- MgZn4CdTe6 (C2): MACE-MPA-0 (machine-learned potential) lowest optical phonon frequency at Γ (imaginary shown as negative) 43.00 1/cm
- PdAg4Cd2Zn (R-3m): MACE-MPA-0 (machine-learned potential) lowest optical phonon frequency at Γ (imaginary shown as negative) 42.70 1/cm
- Hf2S (P63/mmc): PBE lowest optical phonon frequency at Γ (imaginary shown as negative) 76.59 1/cm
- HfZrO4 (P-4m2): PBEsol lowest optical phonon frequency at Γ (imaginary shown as negative) 91.70 1/cm, direction-averaged optical dielectric constant 5.385, directionally averaged long-wavelength refractive index 2.321, birefringence Δn (ne − no) -0.121
- ordered In0.5Ga0.5N (P-4m2): PBE lowest optical phonon frequency at Γ (imaginary shown as negative) 144.0 1/cm
- InS, ultrathin sheet: PBEsol lowest optical phonon frequency at Γ (imaginary shown as negative) 38.99 1/cm
- SnBi2Te4, ultrathin sheet: PET-MAD-S 1.6 (machine-learned potential) lowest optical phonon frequency at Γ (imaginary shown as negative) 25.64 1/cm
- SnO2 (P3221): PBEsol lowest optical phonon frequency at Γ (imaginary shown as negative) 96.19 1/cm, direction-averaged optical dielectric constant 3.965, directionally averaged long-wavelength refractive index 1.991 [lab value: SnO2 (P42/mnm): refractive index = 1.997 (at 589 nm); SnO2 (rutile, P42/mnm): electronic permittivity = 3.9]
- Ga2AlNP2 (Imm2), at 10 GPa: SevenNet-0 (machine-learned potential) lowest optical phonon frequency at Γ (imaginary shown as negative) 89.69 1/cm
- ordered GaP0.5As0.5 (Pmn21): PET-OMAD-S (machine-learned potential) lowest optical phonon frequency at Γ (imaginary shown as negative) 67.78 1/cm
- Li2CdSnS4 (Pmn21), under biaxial strain of +3.6% in the (001) plane: PBEsol lowest optical phonon frequency at Γ (imaginary shown as negative) 42.85 1/cm, direction-averaged optical dielectric constant 5.103, directionally averaged long-wavelength refractive index 2.259
- CuY2SnS6 (P-6m2): PET-OMat-S (machine-learned potential) lowest optical phonon frequency at Γ (imaginary shown as negative) -78.55 1/cm